DFT results

formula, symmetry, theory, remark, result, experimental value
Cr2Fe4Pb2O11, No. 146, r2SCAN+U, -, net magnetic moment μ 0.00 μB per atom, -
MgCN2, No. 194, r²SCAN, -, modulus of elasticity in shear 30 GPa; E-modulus 83 GPa, -
LuAgF4, P4/nbm, r²SCAN, -, enthalpy of formation -3.29 eV per atom, -
Rb3AsTe4, No. 217, HSE06, -, theoretical minimum direct band gap 1.02 eV, -
InCsSe2, No. 119, r2SCAN+rVV10, the crystal is unstable, energy required to release solid Se 1.42 eV per atom, -
PbTl2Te2, No. 166, HSE06, -, theoretical band gap 0.77 eV, -
BeSiP2, No. 115, r²SCAN, -, enthalpy of formation -0.45 eV per atom, -
Li3FeN2, Ibam, GGA-PBEsol, -, atomic volume 8.8 Å³ per atom, -
La2OC2N4, No. 15, r²SCAN, -, enthalpy of formation -1.47 eV per atom, -
anatase-type ZrO2, I41/amd, GGA-PBE, -, calculated density 4.68 g/cm^3; energy above the convex hull of competing phases 7 meV/atom; cohesive energy (E_coh) 7.56 eV per atom, "ZrO2 (monoclinic, P21/c): cohesive energy 7.562 eV per atom (0 K); ZrO2 (phase not stated): density 6.1 g/cm³ (ceramic, hot isostatically pressed)"
CsTiCl4, Amm2, r2SCAN+U+rVV10, -, theoretical minimum direct band gap 1.84 eV, -
Ru3LaB2, No. 191, r²SCAN, -, calculated density 9.46 g/cm^3; energy above the convex hull of competing phases 50 meV/atom; cohesive energy (E_coh) 6.31 eV per atom; D(E_F) 0.62 per eV per atom, -